First-principles data

With MS1, we obtain for Fe₃PtNi₂ (space group Cmmm) a near-Fermi-level density of states (DOS, window half-width ≈ 0.2 eV) of 0.545 states/eV per atom, a spin polarization near EF of -39.64 % and a largest on-site spin moment of 2.916 μB. With DFT-HSE06, we obtain for VMo₃N₄ (space group P6̄m2) (under +3.6% shear between [0001] and [11̄00]) a near-Fermi-level density of states (DOS, window half-width ≈ 0.2 eV) of 0.287 states/eV per atom.